Computed values

Q: What does HSE06 give for hexagonal Al3 Co1 Ta2 [P63/mmc, no. 194]?
A: The calculated band gap is 0.00 eV.

Q: What does r²SCAN give for a (101)-oriented D1a WNi4 surface (slab thickness = 11.9 Å)?
A: The calculated band gap is 0.00 eV.

Task: estimate the HSEsol result for a (11-20)-oriented rhombohedral S3 Sn1 Sr1 surface [R-3, no. 148] (slab thickness = 6.8 Å).
Answer: calculated band gap 2.14 eV

Task: estimate the rMS-RPBEl result for a (100)-oriented tetragonal Ag1 Al1 Hg2 Se4 surface [I-42m, no. 121] (slab thickness = 6.0 Å).
Answer: calculated band gap 2.13 eV

Task: estimate the r²SCAN result for monoclinic As1 Ca3 Hg2 P3 [Cm, no. 8].
Answer: calculated band gap 0.00 eV

Task: estimate the r²SCAN+rVV10 result for a (110)-oriented tetragonal Mo2 Ta3 W1 surface [P4/mmm, no. 123] (slab thickness = 4.5 Å).
Answer: calculated band gap 0.00 eV

Q: What does HSE06 give for a (100)-oriented tetragonal ordered MgSn0.5Si0.5As2 surface [I-4, no. 82] (slab thickness = 6.0 Å)?
A: The calculated band gap is 1.57 eV.

Q: What does PBEsol+DMFT give for a (101)-oriented tetragonal B2 Co1 Cr2 surface [P4/mbm, no. 127] (slab thickness = 6.5 Å)?
A: The calculated band gap is 0.00 eV.

Task: estimate the LDA result for a (100)-oriented tetragonal Co1 Ge2 Ti1 surface [P4/nmm, no. 129] (slab thickness = 3.7 Å).
Answer: calculated band gap 0.00 eV

Task: estimate the HSE06 result for rhombohedral ordered PbS0.25Se0.5Te0.25 [R3m, no. 160].
Answer: calculated band gap 0.88 eV

Q: What does LDA give for a (001)-oriented tetragonal Ba2 Hf1 O4 surface [I4/mmm, no. 139] (slab thickness = 6.7 Å) (remark: doubtful)?
A: The calculated band gap is 3.17 eV.

Task: estimate the HSE06 result for a (110)-oriented orthorhombic As1 Ca2 Mg1 P1 surface [Cmc21, no. 36] (slab thickness = 12.2 Å).
Answer: calculated band gap 1.44 eV

Q: What does HSE06 give for a (110)-oriented tetragonal Ag4 Hf1 Mg5 surface [P4/mmm, no. 123] (slab thickness = 8.9 Å)?
A: The calculated band gap is 0.00 eV.

Task: estimate the PBEsol result for orthorhombic ordered Sc2Sn0.5Ge0.5O2 [Cmmm, no. 65].
Answer: calculated band gap 0.00 eV

Task: estimate the HSE06 result for a (010)-oriented monoclinic La4 N2 S1 Se2 surface [C2/m, no. 12] (slab thickness = 8.0 Å).
Answer: calculated band gap 1.61 eV

Q: What does PBEsol give for orthorhombic ordered Ga0.25Al0.75P0.5As0.5 [Amm2, no. 38]?
A: The calculated band gap is 1.10 eV.